Simulation summary

Calculations on the band of the bend of OH bonded to Si (mixed with the bend of OH bonded to Ru and Si; Si-O stretch of OH bonded to Si; the higher in wavenumber of 2 such; one mode per cell) at the reacting site before the step O-H* + O-Ru(C5H5)* → (O)2Ru* + CpH (earlier: RuCp2 binds at O-H and loses Cp as CpH) on amorphous SiO2 with 4.1 OH per nm² (1.5 nm² cell) with rev-vdW-DF2 (remark: such values missed their lab check in r2SCAN+rVV10; one small patch, and a learned potential made the glass) yield a harmonic frequency of 977 cm-1.